Simulation summary

## Hf3C2O (C2/m), (310) surface
r²SCAN results
workfunction: 2.53 eV

## orthorhombic Ni$_{3}$(AsO$_{4}$)$_{2}$
r²SCAN+U with independent particles and r²SCAN+U's gap, at 589 nm results
birefringence Δn at 589 nm for a photon energy below the direct gap: 0.030
refractive index at 589 nm (for photon energies below the direct gap): 2.08